First-principles data

- amorphous Ga-Zn oxide (Ga:Zn = 5:1), O atom (bonded to 2 Ga and 1 Zn; 3.05 Å from the defect) at interstitial H (charge -1; as H on metal; nearest metals Ga at 1.5 Å, Ga at 2.4 Å, Ga at 2.6 Å, Ga at 3.0 Å and Ga at 3.1 Å): LAK on r2SCAN geometries (remark: such values missed their lab check; a learned potential made the glass; usually not the lowest form at this charge) ¹⁷O QCC (C_Q) 5.40 MHz
- Si(100)-(2×1) surface with every surface dimer terminated by one Br per atom, etch step (*Si)2(*SiBr)SiBr + Cl(g) → (*Si)2SiBrCl + *SiBr• (Cl• breaking the Si-Si dimer bond), 1.18 nm² cell: transition-state theory on HSE06-D3(BJ)//r2SCAN+rVV10 (remark: this method missed its lab check on barriers; a barrierless path may exist; semilocal DFT tends to lower or remove radicals' barriers; without the halogen atom's spin-orbit coupling) log10 of the rate in s⁻¹ at which a free site reacts over the barrier with the gas at 1 Torr, 25 °C 3.6, log10 of the rate in s⁻¹ at which a free site reacts over the barrier with the gas at 1 Torr, 250 °C 3.9, log10 of the rate in s⁻¹ at which a free site reacts over the barrier with the gas at 1 Torr, 600 °C 4.2
- a-In–Ga–Zn–O with cation ratio In:Ga:Zn = 3:2:1, O atom (bonded to 2 In and 2 Ga; 3.23 Å from the defect) at an O vacancy (charge 0; the missing O was bonded to 1 In, 2 Ga and 1 Zn; nearest metals Ga at 1.8 Å, In at 1.8 Å, Zn at 2.5 Å, Ga at 2.5 Å and Ga at 3.5 Å): LAK on r2SCAN geometries (remark: such values missed their lab check; a learned potential made the glass) ¹⁷O QCC (C_Q) 2.81 MHz
- the product complex of the gas-phase silylation Ni(Me-amd)2 + Si2H6 → Ni(Me-amd)(SiH3) + SiH3N(C(CH3)(NCH3))(CH3), singlet; Me-amd: N,N'-dimethylacetamidinate: ωB97X-D3(BJ) nickel–nitrogen distance for the bond that the reaction cleaves 1.89 Å, MBO of the Ni–N bond that breaks in the reaction 0.55, interatomic distance for the Si–Si bond that undergoes cleavage 3.29 Å, Mayer bond order of the Si-Si bond cleaved in the reaction 0.08, d(Ni–Si) for the bond formed by the reaction 2.22 Å, Ni–Si Mayer BO (bond made in the reaction) 0.89
- a-In–Ga–Zn–O with cation ratio In:Ga:Zn = 5:1:3, In atom (bonded to 5 O; 3.24 Å from the defect) at interstitial H (charge -1; as H on metal; nearest metals Zn at 1.7 Å, In at 1.9 Å, Zn at 2.5 Å, Ga at 2.9 Å and In at 3.2 Å): r2SCAN meta-GGA (remark: not checked against measurements; a learned potential made the glass; usually not the lowest form at this charge; without the cell's charged background, about 0.2 eV higher per unit of positive charge; with the core hole its sign may differ) initial-state In 1s binding energy relative to the average for indium in the defect-free film 0.29 eV, In 1s binding energy shift without final-state effects, relative to the same atom in the absence of the defect 0.05 eV
- non-crystalline In-Zn oxide of metal composition In:Zn = 1:1, O atom (bonded to 1 In and 3 Zn; 2.98 Å from the defect) at an O vacancy (charge 0; the missing O was bonded to 1 In and 2 Zn; nearest metals In at 1.2 Å, Zn at 1.8 Å, Zn at 1.8 Å, In at 3.4 Å and Zn at 3.5 Å): LAK on r2SCAN geometries (remark: such values missed their lab check; a learned potential made the glass) ¹⁷O QCC (C_Q) -1.03 MHz
- bare GaN(10-10), Si atom (bonded to 3 H and N) of intact adsorbed SiH3(NiPr2), coverage 1.01 per nm²: r2SCAN on r2SCAN+rVV10 geometries (remark: at best metastable, as a reacted form is lower) Q$_{Bader}$ of Si (ground state) 2.71 e, QTAIM charge of Si in the presence of the core hole, including the hole's charge 1.91 e, increase in the adsorbate's Bader electron population with the core hole (an overestimate of the charge transfer) 0.22
- MoCl$_{4}$* dissociation into MoCl$_{3}$* and Cl* on Si-terminated Mo$_{3}$Si(110) with 5.9 preadsorbed I atoms per nm², 1.35 nm² cell: optB88-vdW//rev-vdW-DF2 (remark: the same calculation in rev-vdW-DF2 missed its lab check on clean surfaces' barriers; it binds differently on the clean surface) transition-state destabilization relative to the clean surface, both energies referenced to the gas (positive = less stable) 3.41 eV
- α-quartz GeO2 (space group P3121), Pt on Ge's site, with the pure elements as reservoirs: r2SCAN with HSE06 band edges (remark: not checked against measurements) ΔH$_{f}$ (E$_{F}$ = E$_{VBM}$ + E$_{g}$/2) 6.89 eV, most stable charge state with the Fermi level at midgap 0.00 e
- polar orthorhombic HfO$_{2}$ (space group Pca2$_{1}$), (La$_{\mathrm{Hf}}$ + H$_{\mathrm{i}}$) complex, in its lowest form at each charge: r2SCAN meta-GGA (remark: not checked against measurements) algebraically smallest eigenvalue of P$_{ij}$, the elastic dipole tensor, in the 0 charge state (positive if the crystal expands) 18.4 eV, P$_{2}$ (q = 0), elastic dipole tensor eigenvalue with P$_{1}$ ≤ P$_{2}$ ≤ P$_{3}$ (positive for expansion) 21.6 eV, elastic dipole tensor, max. principal value (q = 0, > 0 for expansion) 23.4 eV
- 2H-WSe$_{2}$ (P63/mmc) doped on the W site to V/(V + W) = 12.5% (2.0×10²¹ cm⁻³), bulk layered crystal, periodic array of neutral dopants, at the undoped r2SCAN+rVV10 lattice, no spin-orbit coupling: TASK on r2SCAN+rVV10 geometries (remark: not checked against measurements) E$_{F}$ depth below E$_{V}$ (undoped host in the RBA, same hole density p) 0.460 eV, Fermi-level density of states N(E$_{F}$) for the same number of holes in rigid host bands 1.1e+22 per eV per cm³
- 4H-SiC, Tc$_{\mathrm{Si}}$, 4H polytype, charge 0, spin 1/2, on the quasi-cubic site of Si, about C1 symmetry, nucleus: C with 3 Si at 1.87 to 1.89 Å and 1 Tc at 1.97 Å, 1.97 Å from the atom with the most spin, mean of 2 alike: r2SCAN on HSE06 geometries (remark: in a test radical the isotropic part was over 25% off the all-electron value) ¹³C Fermi contact term a -9.18 MHz, ¹³C anisotropic hyperfine parameter b (A∥ = a + 2b) 2.09 MHz
- the aqueous cleavage of the Ge-N bond of Ge(OH)3-NHGeH3 (a cluster model of germanium oxynitride) by H2O2 (keeping its O-O bond), 3 further explicit waters, etchant at 1 mol/L, associative path: ωB97M-V/SMD//B3LYP-D4 (remark: this method missed its lab check) Gibbs free energy of the third intermediate (adduct) relative to the separated reactants at 25 °C -5.1 kJ/mol, ΔG‡ of TS4 (Ge–N bond scission) measured from the separated reactants at 25 °C 33.2 kJ/mol, relative Gibbs energy of the post-reaction complex (25 °C, separated reactants as zero) -2.3 kJ/mol
- zinc-blende InP (space group F$\bar{4}$3m), Zr$_{\mathrm{In}}$, in its lowest form at each charge: r2SCAN meta-GGA isotropic elastic dipole in charge state +1 with the Fermi level at the VBM (positive for lattice expansion) 1.6 eV
- α-cristobalite SiO$_{2}$(101) slab bearing 4.9 single silanols (≡Si-OH) per square nanometer of surface, band of the rock of CH3 bonded to N (mixed with the rock of CH3 bonded to C; the lower in wavenumber of 2 such; 2 modes per cell) at the reacting site before the step O-Hf(NEtMe)(OH)2* + H2O → O-Hf(OH)3* + HNEtMe (earlier: Hf(NEtMe)4 binds at O-H and loses NEtMe as HNEtMe, then H2O replaces the grafted group's NEtMe with OH, releasing HNEtMe (twice)), 1.6 nm² cell: GGA-PBEsol (remark: such values missed their lab check in r2SCAN+rVV10) intensity-weighted harmonic frequency ΣI_iω_i/ΣI_i 1063 cm-1
- Al3Ti (space group I4/mmm), free-standing 0.46 nm diameter [100] nanowire, D022 structure, 4 atoms per repeat, as Al3Ti: PBEsol on rescaled r2SCAN geometries (remark: functionals differ widely on its moments) largest local magnetic moment on any atom 0.17 Bohr magnetons, net magnetic moment per 4-atom cell (sum of atomic moments) 0.19 Bohr magnetons